compound; space group; functional; result
PuAg3Cl8; No. 12; r2SCAN+rVV10; electronic density of states at the Fermi level N(E_F) 0.56 per eV per atom
C25H32F6NO2PRu; No. 1; r2SCAN+rVV10; "H–O nearest-neighbor distance 0.97 angstrom; N–H nearest-neighbor distance 1.02 angstrom; H–C nearest-neighbor distance 1.08 angstrom; C–O nearest-neighbor distance 1.23 angstrom; C–C nearest-neighbor distance 1.39 angstrom; P–F nearest-neighbor distance 1.61 angstrom"
MoRh5Ga4; P4/mmm; DFT-r2SCAN; "Mo 4d partial density of states at the Fermi level per eV per Mo atom 0.85; Rh 4d partial density of states at the Fermi level per eV per Rh atom 0.50; Ga 4s partial density of states at the Fermi level per eV per Ga atom 0.043; Ga 4p partial density of states at the Fermi level per eV per Ga atom 0.14"
Ir9FeCr2; No. 123; DFT-r2SCAN; "magnitude of the Cr spin magnetic moment with spin-orbit coupling 2.16 Bohr magnetons; magnitude of the Fe spin magnetic moment with spin-orbit coupling 3.23 Bohr magnetons; total spin mag. moment incl. SO coupling 5.96 μB per formula unit"
C6H7N2NaO6; No. 2; r2SCAN+rVV10; "elastic tensor component C45 0.0 GPa; elastic tensor component C46 1.1 GPa; elastic tensor component C56 -2.3 GPa"
InPtRhTi; No. 119; DFT-r2SCAN; "mean net atomic charge of Ti from Bader analysis 1.51 e; mean net atomic charge of Rh from Bader analysis -0.78 e; mean net atomic charge of Pt from Bader analysis -1.27 e; mean net atomic charge of In from Bader analysis 0.54 e"
Mg3V5O16B4; No. 1; r2SCAN+U; "elastic tensor component C45 -0.5 GPa; elastic tensor component C46 0.3 GPa; elastic tensor component C56 0.2 GPa"
SnIn3Cu4; No. 25; DFT-r2SCAN; "Cu–Cu nearest-neighbor distance 2.51 angstrom; Cu–In nearest-neighbor distance 2.69 angstrom; Cu–Sn nearest-neighbor distance 2.70 angstrom"
IrZr6Sb2; No. 189; DFT-r2SCAN; DOS(E_F) (with SOC) 0.62 per eV per atom
ZnSn3Sb4; R3m; r2SCAN+rVV10; "EFG V_zz (Zn) 7.95 ×10²¹ V/m²; η_Q(Zn) 0.00; absolute value of the nuclear quadrupole coupling constant of zinc 23.5 MHz; max. NQR freq. (Zn) 7.04 MHz"
SnCuYS3; No. 11; DFT-r2SCAN; "elastic tensor component C44 9.5 GPa; elastic tensor component C55 29.8 GPa; elastic tensor component C66 29.0 GPa; elastic tensor component C15 -7.5 GPa; elastic tensor component C25 2.0 GPa; elastic tensor component C35 -3.8 GPa"
Nb6NiRu; Pm-3; DFT-r2SCAN; E_form -0.15 eV/atom